Calculated properties

We ran PBEsol on Sn3Si2 (Imm2) (-1% axial strain in the [010] direction) and found that its lowest ω_opt(Γ) (< 0 if imaginary) is 34.78 cm^-1.

We ran r2SCAN on BaLa2Ga3 (P4/mmm) and found that its lowest ω_opt(Γ) (< 0 if imaginary) is 52.61 cm^-1.

We ran Hartree-Fock on Pb2Sb2O7 (C2/m) (same cell size and shape as Ca2Sb2O7) and found that its lowest ω_opt(Γ) (< 0 if imaginary) is -151.5 cm^-1.

When Pt3Cd2Cu (P-3m1) (same cell size and shape as Pt3Ag2Cu) is calculated with MACE-MPA-0 (machine-learned potential), the lowest ω_opt(Γ) (< 0 if imaginary) is 30.06 cm^-1.

When AgHg2TlTe4 (I-42m) is calculated with r2SCAN, the lowest ω_opt(Γ) (< 0 if imaginary) is 21.48 cm^-1, the average lattice thermal conductivity at 300 K is 1.009 W m-1 K-1, the basal-plane (⊥ c) lattice thermal conductivity at T = 300 K is 1.039 W m-1 K-1, the κL,c(300 K) is 0.949 W m-1 K-1 and the orientation-averaged phonon thermal conductivity at 300 K for isotopically pure material is 1.011 W m-1 K-1.

We ran PBEsol on Y3ScC2Te2 (P3m1) and found that its lowest ω_opt(Γ) (< 0 if imaginary) is 73.20 cm^-1, its 300 K lattice-scattering resistivity in the basal plane is 47.94 micro-ohm cm, its phonon contribution to the c-axis resistivity at 300 K is 223.1 micro-ohm cm, its electron-phonon coupling parameter is 0.299 and its mean free path of electrons at 300 K is 6.379 nm.

We ran PET-MAD-S 1.6 (machine-learned potential) on Rb2CdF4 (I4/mmm) and found that its lowest ω_opt(Γ) (< 0 if imaginary) is 58.16 cm^-1.

When Au2CuSbSe4 (I-42m) (under 1 GPa) is calculated with MACE-MPA-0 (machine-learned potential), the lowest ω_opt(Γ) (< 0 if imaginary) is 12.80 cm^-1.

When NbWMo2Si8 (P4/mmm) is calculated with PET-OMat-S (machine-learned potential), the lowest ω_opt(Γ) (< 0 if imaginary) is 94.84 cm^-1.

We ran r2SCAN on SrCaO2 (R-3m) (ε_biax = -1.5% in the (11-20) plane) and found that its lowest ω_opt(Γ) (< 0 if imaginary) is 145.7 cm^-1, its average lattice thermal conductivity at 300 K is 10.59 W m-1 K-1, its basal-plane (⊥ c) lattice thermal conductivity at T = 300 K is 10.83 W m-1 K-1, its κL,c(300 K) is 10.12 W m-1 K-1 and its orientation-averaged phonon thermal conductivity at 300 K for isotopically pure material is 10.69 W m-1 K-1.

We ran PBEsol on BaSrCa2Zn (P4/mmm) and found that its lowest ω_opt(Γ) (< 0 if imaginary) is 21.58 cm^-1, its 300 K lattice-scattering resistivity in the basal plane is 94.59 micro-ohm cm, its phonon contribution to the c-axis resistivity at 300 K is 91.53 micro-ohm cm, its electron-phonon coupling parameter is 0.500 and its mean free path of electrons at 300 K is 2.798 nm.

We ran HSE06 on Cd2Zn (C2/m) (same cell size and shape as Au2Zn) and found that its lowest ω_opt(Γ) (< 0 if imaginary) is 103.2 cm^-1.

When BaCaAg2Te2F2 (P4mm) (under 3 GPa) is calculated with r2SCAN, the lowest ω_opt(Γ) (< 0 if imaginary) is 55.44 cm^-1, the relative permittivity εr (electronic contribution, averaged over directions) is 6.011 and the directionally averaged long-wavelength refractive index is 2.452.

We ran r2SCAN on MgHgCdS3 (Imm2) and found that its lowest ω_opt(Γ) (< 0 if imaginary) is 32.25 cm^-1, its relative permittivity εr (electronic contribution, averaged over directions) is 5.617 and its directionally averaged long-wavelength refractive index is 2.370.

When Cu2ZnBr4 (P-42m) is calculated with AM05, the lowest ω_opt(Γ) (< 0 if imaginary) is 43.00 cm^-1.

We ran PET-MAD-S 1.6 (machine-learned potential) on SrAgSi (I-4m2) and found that its lowest ω_opt(Γ) (< 0 if imaginary) is 75.90 cm^-1.

When In3AlPAs3 (Pmm2) (under 4 GPa) is calculated with PBEsol, the lowest ω_opt(Γ) (< 0 if imaginary) is 36.54 cm^-1.

We ran r2SCAN+D3(BJ) on C2HgN2 (I-42d) (under 0.5 GPa) and found that its lowest ω_opt(Γ) (< 0 if imaginary) is 40.00 cm^-1.

We ran PET-OMat-S (machine-learned potential) on Ga2AlNSb2 (I-4m2) and found that its lowest ω_opt(Γ) (< 0 if imaginary) is -226.1 cm^-1.

We ran PET-OMat-S (machine-learned potential) on Mn2W (C2/m) and found that its lowest ω_opt(Γ) (< 0 if imaginary) is 121.6 cm^-1.

When Sc2TiRu3Si3 (Amm2) is calculated with PET-MAD-S 1.6 (machine-learned potential), the lowest ω_opt(Γ) (< 0 if imaginary) is 147.9 cm^-1.

We ran SevenNet-l3i5 (machine-learned potential) on NiAg2Cu3 (P2/m) and found that its lowest ω_opt(Γ) (< 0 if imaginary) is 60.84 cm^-1.

We ran MACE-MPA-0 (machine-learned potential) on CaCuGeH (P4/nmm) and found that its lowest ω_opt(Γ) (< 0 if imaginary) is 30.40 cm^-1.

When rocksaline MgMoN2 (+0.8% axial strain in the [11-20] direction) is calculated with r2SCAN, the lowest ω_opt(Γ) (< 0 if imaginary) is 123.2 cm^-1, the average lattice thermal conductivity at 300 K is 51.85 W m-1 K-1, the basal-plane (⊥ c) lattice thermal conductivity at T = 300 K is 63.24 W m-1 K-1, the κL,c(300 K) is 29.05 W m-1 K-1 and the orientation-averaged phonon thermal conductivity at 300 K for isotopically pure material is 62.79 W m-1 K-1.